monoclinic Cs2H4AsPO8 (space group Pm, no. 6)
functional: r2SCAN+D3(BJ)
remark: doubtful
hole effective mass mh* harmonically averaged over directions: 6.580 m_e

triclinic Al2GaPAs2 (space group P1, no. 1)
functional: PBEsol
remark: doubtful
average electron effective mass: 0.33 m_e

B2 AlPt, (110) face, 10.8 Å film
functional: PBEsol
mean nearest-neighbor separation: 2.587 Å
film thickness measured between the outermost atomic centers: 8.755 Å
closest atom–atom distance: 2.531 Å

rhombohedral GeSb2SeTe3 (space group R3m, no. 160), under -1.5% of biaxial strain in the (0001) plane (on the ordered crystal's own axes)
functional: rVV10
unit-cell edge length a: 4.225 Å
cell length c: 41.96 Å

niobium diselenide (NbSe2), phosphorus at the selenium position in a sheet, under +0.5% of biaxial strain in its plane, 4.17% P
functional: PBEsol
near-Fermi-level density of states (DOS, window half-width ≈ 0.4 eV): 0.584 states/eV per atom

BaCaTi2O6 (space group P4/mmm)
functional: rigid-ion Morse (force field)
V/N: 12.1 Å^3/atom

cubic MgZnAl4S8 (space group F-43m, no. 216)
functional: HSE06
computed electronic band gap: 3.46 eV

monoclinic Ag2Ni3Sn2 (space group C2/m, no. 12), (001) face, 5.1 Å film
functional: PBE
workfunction: 4.36 eV

orthorhombic MgZn2O3 (space group Pmm2, no. 25), sulfur at the oxygen position (site 4 of 4), 1 in 24
functional: r2SCAN
energy of substitution: 2.65 eV

tetragonal ordered InP0.75Sb0.25 (space group I-42m, no. 121)
functional: PBE
remark: doubtful: the gap is so narrow that the bands may be inverted
hole effective mass mh* harmonically averaged over directions: 0.064 m_e

monoclinic AgGaSSe (space group Cc, no. 9), (010) face, 4.1 Å film
functional: PBEsol
IP: 6.12 eV

GeSiO4 (space group P21/c)
functional: HSE06@PBE
computed direct gap Eg,dir: 5.042 eV

rock-salt ScN (space group Fm-3m), (110) surface, 11.1 Å film
functional: RPBE
remark: doubtful: it includes the strain energy of another functional's geometry
surface energy γ: 2.67 J/m2

CaF2-type platinum dialuminide, gallium at the aluminum position, 1 in 16
functional: PBE
near-Fermi-level density of states (DOS, window half-width ≈ 0.4 eV): 0.388 states/eV per atom

monoclinic Fe2CoNi3 (space group C2, no. 5)
functional: MEAM (force field)
lowest zone-centre optic mode frequency (negative when imaginary): 149.1 cm^-1

rutile-type silica
functional: SevenNet-l3i5+D3(BJ) (machine-learned potential)
E_f: -2.73 eV/atom
lab value: formation enthalpy -874.4 kJ/mol (stishovite, 298 K)